Computed values

crystal; space group; system; method; remark; result
Sc2Ge; Pnma; partner: Mg(0001), face: (2 1 0); GGA-PBEsol; -; PBEsol-calculated adhesion work with the magnesium (0001) surface 1.57 J m-2
Ta(110)/AgInS₂(101) contact; -; -; r2SCAN+rVV10 with HSE06 band edges; this method failed a lab check: a barrier's change between two metals on one substrate; "n-type barrier height -0.0593 eV; p-type barrier height 1.51 eV"
Ru(0001) on GaAs(110), lattice match 3; -; -; r2SCAN+rVV10; this method failed a lab check: work of separation; work of separation 2.61 J m-2
ε-Ti₂N; -; -; r2SCAN+rVV10; -; "interfacial adhesion work W_adh with α-alumina (0001) (DFT, r²SCAN+rVV10) 3.17 J m-2; r2SCAN+rVV10 interface energy with α-Al₂O₃(0001) 2.06 J m-2; r2SCAN+rVV10 ratio of work of adhesion on sapphire(0001) to work of cohesion 0.51"
NiAl(110) on Zr-ended CaZrO3(010) (orthorhombic perovskite structure); -; -; r2SCAN+rVV10 with HSE06 band edges; -; n-type barrier height 2.09 eV
Ga(100) on KCl(100); -; -; r2SCAN+rVV10; -; "d_min (film–substrate) 3.00 angstrom; interface dipole potential 0.733 eV"
Te₂O₅(100) grown on Ca₂Ge(001); -; -; r2SCAN+rVV10 with HSE06 band edges; -; "valence-band offset (Te₂O₅ minus Ca₂Ge) -2.98 eV; conduction-band offset (Te₂O₅ minus Ca₂Ge) -0.345 eV"
tetragonal GeO₂(100) grown on Bi₄Si₃O₁₂(110); -; -; r2SCAN+rVV10 with HSE06 band edges; -; "valence-band offset (GeO₂ minus Bi₄Si₃O₁₂) -1.06 eV; conduction-band offset (GeO₂ minus Bi₄Si₃O₁₂) -2.15 eV"
ErSb on a BeTe(001) substrate; -; -; r2SCAN with HSE06 band edges; "this method failed a lab check: a barrier's change between two contacts on one III–V crystal; this method failed a lab check: a barrier's change between two nitrides or other such compounds on Si or Ge; 4f levels left out"; "n-type barrier height 2.03 eV; p-type barrier height 0.381 eV"
NaErS₂(10-14) grown on Si(110), lattice match 3; -; -; r2SCAN+rVV10 with HSE06 band edges; 4f levels left out; "valence-band offset (NaErS₂ minus Si) -2.09 eV; conduction-band offset (NaErS₂ minus Si) -0.0711 eV"
AlN/AlₓGa₁₋ₓN (x = 0.9375) heterojunction grown on AlN(10−10); -; -; HSE06 with spin–orbit coupling; -; "conduction-band offset (Al₀.₉₃₇₅Ga₀.₀₆₂₅N minus AlN) -0.127 eV; calculated band gap Eg of AlN 5.64 eV; calculated band gap Eg of Al₀.₉₃₇₅Ga₀.₀₆₂₅N 5.46 eV"
monolayer GaS supported on TiC(100); -; -; r2SCAN+rVV10; -; "unrelaxed work of separation W_sep 0.461 J m-2; interlayer spacing at the contact 2.95 angstrom; WF of the contact 4.64 eV; vacuum-level shift ΔE_vac upon sheet adsorption -0.389 eV"
TiSi₂(010) (Fddd) on AuSn(0001), lattice match 3; -; -; r2SCAN+rVV10; -; d_min (film–substrate) 2.47 angstrom
Ni₃Sn₄(100)/AlInN₂(010) [wurtzite (10-10)] contact, lattice match 2; -; -; r2SCAN+rVV10 with HSE06 band edges; this method failed a lab check: a barrier's change between two metals on one substrate; "n-type barrier height 0.964 eV; p-type barrier height 1.55 eV"
monolayer MoSi₂N₄ supported on Mg(0001); -; -; r2SCAN+rVV10 with HSE06 band edges; this method failed a lab check: a barrier's change between two contacts, against spectra; "n-type barrier height 0.155 eV; p-type barrier height 2.22 eV"
P-3m1 CaMg2Sb2(0001) on P-4m2 Si3Ge(110) [diamond structure (100)]; -; -; r2SCAN+rVV10; -; "d_min (film–substrate) 2.56 angstrom; interface dipole potential -1.36 eV"